First-principles data

crystal, symmetry, system, functional, remark, result
reaction Al(acac)Cl2* → Al(acac)Cl* + Cl* on Al-terminated θ-CuAl2(001), -, acac: acetylacetonate, rev-vdW-DF2, this method missed its lab check, TS energy vs. gas-phase reactant -1.77 eV
Pt(CH3)(CO) adsorbed on Pt(111), -, -, rev-vdW-DF2, -, shortest Pt_ads–Pt_surf distance 2.61 Å; minimum bond length from adsorbed-species carbon to surface platinum 1.97 Å; maximum Pt-C bond length within the adsorbate 2.03 Å; intra-adsorbate C–H bond length 1.10 Å; intra-adsorbate C–O bond length 1.18 Å
SnO2 (amorphous), -, "reaction Sn-O + HF → Sn-F + H-O of one molecule with one Sn-O bond, single typical site: bond length 2.05 Å, Sn under attack with 6 O neighbors, departing O with 3 Sn neighbors and angles to the bond of 102° and 130°", PBE0-D3(BJ) on r²SCAN+rVV10 geometries, a learned potential made the glass, calculated HOMO–LUMO gap at Γ of the initial molecule-free cell 3.08 eV
TiO2 in the rutile structure with Y on 2 of the Ti sites and 1 O site left vacant in 8 formula units, -, "lowest-energy configuration found, (101) film coherently strained to RuO2, space group P1", HSE06 on r²SCAN+rVV10 geometries, not checked against measurements; the rutile cell is partly reconstructed, calculated band-gap energy 4.2 eV
interstitial F in amorphous In-Ga oxide (In:Ga = 2:1), -, "at a site where it rests at charge -1 as a fluoride ion, with F bonded to Ga at 1.93 Å, In at 2.18 Å, In at 2.48 Å, Fermi level at the conduction band minimum, against ½F2", HISS, a learned potential made the glass; not checked against measurements; one site in one model; includes a lasting rearrangement of the glass, charged-state formation energy (q = -1) -3.50 eV
CNC(CH3)NCO/Ir(111), -, -, rev-vdW-DF2, -, adsorbate net charge from Bader charge analysis -0.63 e; work function change upon adsorption at one adsorbate per 1.03 nm² -0.35 eV; ω_max of the adsorbate (harmonic) 3072 1/cm
bare (110) face of tungsten, -, "reaction Ta(NtBu)(NMe2)3 → C10H26N4Ta* + H* (by C-H scission; Ta(NtBu)(NMe2)3 = (tert-butylimido)tris(dimethylamido)tantalum) at a full inhibitor layer of butanethiol (bound by BuSH → C4H9* + S* + ½ H2; 2.7 per nm²), less one molecule per cell,, surface cell area 1.48 nm², p = 10 Pa", transition-state theory on optB88-vdW//r²SCAN+rVV10, "not checked against measurements; an unconfirmed saddle; the inhibitors move aside, over an unknown barrier; with estimated vibrations", "Arrhenius activation energy of the surface reaction starting from the adsorbed state at 250 °C 0.76 eV; log10 of the first-order rate constant for reaction of the adsorbed species, in s⁻¹, at 250 °C 5.9; base-10 logarithm of the reverse rate coefficient in s⁻¹ at 250 °C -0.9; decadic logarithm of the reaction probability per incident molecule at 250 °C -7.8"
tantalum carbide, "Fm-3m, cubic", "randomly distributed substitutional Si on Ta sites, c = 2.9/100 per lattice site, or 6% relative to Ta sites only", PBEsol, -, mass density 14.1 g cm⁻³; volumetric strain with respect to the ideal crystal with an equal number of sites (error bar of at least 0.5 percentage points) -0.9 %
3-atom indium cluster on the (0001) surface of ruthenium, -, "putative global minimum, unreacted with the surface", PBEsol, the same calculation in r2SCAN+rVV10 missed its lab check, "average adatom–adatom binding energy per atom of the cluster, isolated-adatom reference (positive = attractive) 0.11 eV; energy cost of splitting off one atom as an isolated adatom 0.28 eV; mean adsorption energy per atom relative to free atoms (positive = exothermic) 3.63 eV"
gaseous Mo(NtBu)2H2, -, name: bis(tert-butylimido)dihydridomolybdenum, ωB97X-D3(BJ), -, vibrational zero-point energy 7.335 eV
β-silicon nitride, -, Ga incorporated on the Si sublattice, DD-RSH-CAM, a further charge may be stable; this method missed its lab check, most positive stable charge state 0.00 e; q_min (lowest stable charge state) -1 e
C, Fd-3m, "Al on C's site, charge 0, spin 1/2, about C3v symmetry, nucleus: C with 3 C at 1.49 to 1.50 Å and 1 Al at 1.84 Å, with the most spin", HSE06, -, A_iso(¹³C) 44.9 MHz; ¹³C anisotropic hyperfine parameter b (A∥ = a + 2b) 43.1 MHz; Voronoi spin population of the atom 0.346 electrons; PAW-sphere s spin population of the atom 0.014 electrons; p-projected spin magnetization within the atom's PAW sphere 0.232 electrons
"O-vacancy defect with NH added, near the a-HfO2/a-In2O3 heterointerface", -, "depth in a-In2O3 = 0.6 Å, relative to interface 1", HSE06, one site in one model; a lower structure may be missing; the passivant doesn't stay bonded at the defect; includes a wider rearrangement of the stack; not checked against measurements, "passivation reaction energy (negative if exothermic) exchanging atoms with N2 molecules and H2 molecules, Fermi level at mid-gap of amorphous In2O3 -0.20 eV; passivation energy, NH3 in and H2 out, exothermic < 0, Fermi level at amorphous In2O3 mid-gap 0.91 eV"
an adlayer of atomic N on Mo/Si-terminated tetragonal MoSi2(110), -, 1.25 nm² cell, r²SCAN+rVV10//rev-vdW-DF2, "not checked against measurements; the surface itself rearranges; at best metastable in rev-vdW-DF2; lies above a mixture of thinner and denser layers in rev-vdW-DF2; may be far too high, as forms that rebuild the surface were set aside", "integral formation energy per adsorbate at 11.2 nm⁻², referred to gaseous N2 -0.56 eV"
magnesium oxide, -, "Ce incorporated on the Mg sublattice, defect charge +2, concentration 1e20 cm⁻³, carrier-phonon scattering not included", HSE06 (partly with r²SCAN force constants) + T-matrix and Boltzmann transport, the same calculation in r2SCAN missed its lab check on dopants that give free carriers; the defect's scattering is probably a little low, lattice thermal conductivity κ_L at 300 K for a boundary mean free path of 20 nm 14.9 W/mK; lattice thermal conductivity κ_L at 300 K for a boundary mean free path of 100 nm 21.6 W/mK; lattice thermal conductivity κ_L at 300 K for a boundary mean free path of 1000 nm 28.0 W/mK
silicon, -, "In-Al pair (In_Si–Al_Si), charge -1, spin 1/2, about C3v symmetry, nucleus: Si with 4 Si at 2.34 to 2.36 Å, 6.17 Å from the atom with the most spin, mean of 3 alike", HSE06, the isotropic part lacks core polarization, ²⁹Si isotropic hf coupling (A_xx + A_yy + A_zz)/3 -15.8 MHz; A_dip(²⁹Si) (A∥ = A_iso + 2A_dip) -3.06 MHz
beta-Ga2O3, C2/m, "interstitial C, charge +3, spin 1/2, about Cs symmetry, nucleus: Ga with 6 O at 1.91 to 2.11 Å, 4.84 Å from the atom with the most spin, mean of 2 alike", PBEsol on HSE06 geometries, this charge is never the stable one; the isotropic part lacks core polarization, "gallium-69 contact hyperfine constant 43.9 MHz; b(⁶⁹Ga) (axial hf term, A∥ = a + 2b) 0.83 MHz"
OH adsorbed on Mo(321), -, in-plane cell area 1.11 nm², RPBE//rev-vdW-DF2, -, "E_form per adsorbate (mean, 12.6 nm⁻², reference states H2O(g), H2(g)) -0.83 eV; E_form per adsorbate (mean, 14.4 nm⁻², reference states H2O(g), H2(g)) -0.75 eV"
clean TiN(100), -, "tricarbonyl(2,3-dimethylbutadiene)ruthenium adsorbed on a full inhibitor layer of acetylacetone (enol) (bound by Hacac → C5H7O2* + ½ H2; 3.4 per nm²), less one molecule per cell,, A = 1.78 nm² per cell", transition-state theory on optB88-vdW//r²SCAN+rVV10, not checked against measurements; its electronic state is in doubt; with estimated vibrations, log10 of the molecular desorption rate constant in s⁻¹ at 150 °C 12.6
R-stacked bilayer MoS2 halfway between the AbA BcB and AbA CaC stackings, -, "biaxial strain of +2%, stacking sequence read from the bottom up, capital letters denote anions", r²SCAN+rVV10, not checked against measurements, stacking energy relative to AbA BcB 15.70 meV per unit cell; interlayer distance between facing atomic planes 3.189 Å
gas-phase oxidative addition of H2 to RhCl(PF3)2 to form RhH2Cl(PF3)2, -, -, transition-state theory with Eckart tunneling on ωB97M-V//ωB97X-D3(BJ), "this method missed its lab check on rates; in ωB97M-V at 300 °C it's limited by collisions, so only an upper bound; overstated, as the saddle lies below the reactants; may be far slower at low pressure", "log₁₀ reaction probability per collision (100 °C, high-pressure limit) 0.0; log₁₀ reaction probability per collision (200 °C, high-pressure limit) -0.1; log₁₀ reaction probability per collision (300 °C, high-pressure limit) -0.3; log₁₀ reaction probability per collision (400 °C, high-pressure limit) -0.7"
formation of Co(TMEDA)Cl* and AlH3Cl* from Co(TMEDA)Cl2* and AlH3* over Al/Co-terminated CoAl(110), -, tmeda: tetramethylethylenediamine, rev-vdW-DF2, "this method missed its lab check; only an estimate, as no saddle converged; further bonds break past the saddle", E_a relative to separately adsorbed reactants 0.13 eV
a-In2O3, -, "O atom (neighbours In at 2.07 Å (which has 4 O), In at 2.11 Å (5 O), In at 2.16 Å (6 O); 2.58 Å from the defect) at an O vacancy (charge 0; the missing O was bonded to 3 In; nearest metals In at 1.7 Å, In at 2.1 Å, In at 2.3 Å, In at 3.3 Å and In at 4.0 Å)", r²SCAN with a full core hole, such values missed their lab check; a learned potential made the glass; the structure isn't a minimum in HSE06; it may ionize in a larger cell, O K-edge absorption onset shift relative to the same atom without the defect -0.15 eV; defect-induced shift of the same atom's O K-edge absorption centroid -0.18 eV
gas-phase dissociative electron attachment e⁻ + Zr(OiPr)3 → Zr(OiPr)2 + OiPr⁻, -, -, r²SCAN-D4//ωB97X-D3(BJ), not checked against measurements; a ground state's spin is unsure, minimum energy thermochemically required for the reaction at 0 K 3.46 eV